Computed values

Calculations on the (11-20) CoNiCu4 surface in P3m1 (d_slab = 7.5 Å) with BEEF-vdW yield a DOS near E_F (about ±0.2 eV) of 0.712 states/eV per atom, a spin polarization P close to the Fermi level of -56.30 % and a largest local magnetic moment (spin contribution) of 1.827 μ_B.
With r²SCAN, we obtain for Ni4Co3In3 in P2/m a formation energy from the elements of 0.15 eV/atom.
With r2SCAN+rVV10, we obtain for the (010) surface of Al3As2Sb in Pmn21 (12.4 Å film) an ionisation energy of 5.30 eV.
With r2SCAN+SOC, we obtain for an Ag atom occupying a Cu lattice site (Ag_{Cu}) in RuIrCuAl in P4mm (sublattice concentration 1/8) a substitution energy of 1.23 eV.
With r2SCAN-L, we obtain for MgLa12Al3 in P4/mmm a DOS near E_F (about ±0.4 eV) of 1.273 states/eV per atom.
With HISS, we obtain for Hf2SnS5Se in Cm a theoretical smallest direct gap of 2.249 eV.
With PBEsol, we obtain for Co substituting for Ni in La2Ni2Ga in P4/mbm (1 in 12) a DOS near E_F (about ±0.4 eV) of 0.718 states/eV per atom.
With r²SCAN, we obtain for the (1 0 1) tetragonal rutile SnO2 surface (d_slab = 13.3 Å) a surface energy γ of 1.74 J/m².
With LDA, we obtain for an Al atom occupying a Mg lattice site (Al_{Mg}) in MgZn3Si2O8 in Imm2 (sublattice concentration 1/4) (remark: doubtful: it includes the strain energy of another functional's geometry) a substitution energy of 1.52 eV.
With LDA, we obtain for Sr2CaAg3 in P-3m1 a DOS near E_F (about ±0.4 eV) of 0.703 states/eV per atom.
Calculations on Y3Tl in R-3m (under +0.75% of biaxial strain in the (111) plane) with SOGGA yield a DOS near E_F (about ±0.4 eV) of 1.221 states/eV per atom.
Calculations on a neutral Se-on-Te antisite (Se_{Te}) in Rb3NbSeTe3 in R3m (32 atoms/cell) with PBEsol yield a theoretical width of the largest electronic gap close to E_F of 1.210 eV and a theoretical highest occupied to lowest unoccupied eigenvalue gap of 1.210 eV.
Calculations on ScZr3O in R-3m with HSE06 yield a DOS near E_F (about ±0.4 eV) of 0.721 states/eV per atom.
Calculations on SrAgCrTe3 in P21/m with PBEsol yield a theoretical band gap of 0.00 eV.
Calculations on a neutral Pt-on-Mo antisite (Pt_{Mo}) (site 3 of 3) in Mo5RuPtAl in Pmm2 (relative to the pure elements, supercell of 32 atoms) with HSE06 (remark: doubtful: it includes the strain energy of another functional's geometry) yield a ΔE_f of 0.94 eV.
With r2SCAN+SOC, we obtain for a neutral Ga-on-Sc antisite (Ga_{Sc}) (14-fold site) in Sc3Rh4Ga in R-3m (relative to the pure elements, supercell of 32 atoms) a ΔE_f of 0.69 eV.